Simulation summary

The Ag 3d5/2 core level of LuAgSi (space group P-62m) was studied in HSE06, where its binding energy with respect to EF equals 366.96 eV.